DFT results

HfNbSnB [P-3m1] was studied in DFT-r2SCAN, where its ⟨V_Bader⟩(Hf) equals 14.2 Å^3, its ⟨V_Bader⟩(Nb) equals 14.8 Å^3, its ⟨V_Bader⟩(Sn) equals 26.6 Å^3 and its ⟨V_Bader⟩(B) equals 14.2 Å^3. ZrBi2 [Pnnm] was studied in r²SCAN+rVV10, where its ⟨V_Bader⟩(Zr) equals 16.9 Å^3 and its ⟨V_Bader⟩(Bi) equals 31.8 Å^3. BaPd2P3 [P21/c] was studied in DFT-r2SCAN, where its ⟨V_Bader⟩(Ba) equals 28.6 Å^3, its ⟨V_Bader⟩(Pd) equals 22.6 Å^3 and its ⟨V_Bader⟩(P) equals 20.7 Å^3. Within DFT-r2SCAN, V2O5 [P-1] is found to have a ⟨V_Bader⟩(V) of 6.8 Å^3 and a ⟨V_Bader⟩(O) of 14.9 Å^3. TaV3Te8 [P-6m2] was studied in r²SCAN+rVV10, where its ⟨V_Bader⟩(Ta) equals 16.0 Å^3, its ⟨V_Bader⟩(V) equals 11.7 Å^3 and its ⟨V_Bader⟩(Te) equals 33.1 Å^3. CsKTiSeS2 [C2/m] was studied in r²SCAN+rVV10, where its ⟨V_Bader⟩(Cs) equals 39.3 Å^3, its ⟨V_Bader⟩(K) equals 22.5 Å^3, its ⟨V_Bader⟩(Ti) equals 10.5 Å^3, its ⟨V_Bader⟩(Se) equals 44.5 Å^3 and its ⟨V_Bader⟩(S) equals 38.5 Å^3. TiNiC [P-62m] was studied in DFT-r2SCAN, where its ⟨V_Bader⟩(Ti) equals 8.3 Å^3, its ⟨V_Bader⟩(Ni) equals 10.1 Å^3 and its ⟨V_Bader⟩(C) equals 10.5 Å^3. Within DFT-r2SCAN, Sc3RhO [Cmcm] is found to have a ⟨V_Bader⟩(Sc) of 11.9 Å^3, a ⟨V_Bader⟩(Rh) of 31.1 Å^3 and a ⟨V_Bader⟩(O) of 12.8 Å^3. Within DFT-r2SCAN, VMnFeSi [F-43m] is found to have a ⟨V_Bader⟩(V) of 8.8 Å^3, a ⟨V_Bader⟩(Mn) of 11.0 Å^3, a ⟨V_Bader⟩(Fe) of 11.6 Å^3 and a ⟨V_Bader⟩(Si) of 12.1 Å^3. Within r²SCAN+U, MgMn5Ti(PO4)6 [P1] is found to have a ⟨V_Bader⟩(Mg) of 4.4 Å^3, a ⟨V_Bader⟩(Mn) of 9.9 Å^3, a ⟨V_Bader⟩(Ti) of 6.8 Å^3, a ⟨V_Bader⟩(P) of 2.8 Å^3 and a ⟨V_Bader⟩(O) of 15.8 Å^3. Within r²SCAN+rVV10, C8H12FN7O3 [P-1] is found to have a ⟨V_Bader⟩(C) of 7.1 Å^3, a ⟨V_Bader⟩(H) of 3.1 Å^3, a ⟨V_Bader⟩(O) of 17.0 Å^3, a ⟨V_Bader⟩(N) of 14.8 Å^3 and a ⟨V_Bader⟩(F) of 16.2 Å^3. Within r²SCAN+rVV10, Ta2WSeS5 [Cm] is found to have a ⟨V_Bader⟩(Ta) of 12.5 Å^3, a ⟨V_Bader⟩(W) of 13.7 Å^3, a ⟨V_Bader⟩(Se) of 24.6 Å^3 and a ⟨V_Bader⟩(S) of 22.3 Å^3. Within r²SCAN+rVV10, EuHgGeSe4 [Ama2] is found to have a ⟨V_Bader⟩(Eu) of 21.2 Å^3, a ⟨V_Bader⟩(Hg) of 24.8 Å^3, a ⟨V_Bader⟩(Ge) of 15.0 Å^3 and a ⟨V_Bader⟩(Se) of 31.6 Å^3. Within DFT-r2SCAN, TiNb2Ga4 [I4/mmm] is found to have a ⟨V_Bader⟩(Ti) of 12.9 Å^3, a ⟨V_Bader⟩(Nb) of 15.7 Å^3 and a ⟨V_Bader⟩(Ga) of 18.0 Å^3. Cd2GeP4 [Pnma] was studied in DFT-r2SCAN, where its ⟨V_Bader⟩(Cd) equals 20.7 Å^3, its ⟨V_Bader⟩(Ge) equals 16.7 Å^3 and its ⟨V_Bader⟩(P) equals 23.8 Å^3. Within DFT-r2SCAN, CuTaNbTe4 [Pm] is found to have a ⟨V_Bader⟩(Cu) of 16.5 Å^3, a ⟨V_Bader⟩(Ta) of 16.1 Å^3, a ⟨V_Bader⟩(Nb) of 15.9 Å^3 and a ⟨V_Bader⟩(Te) of 31.3 Å^3.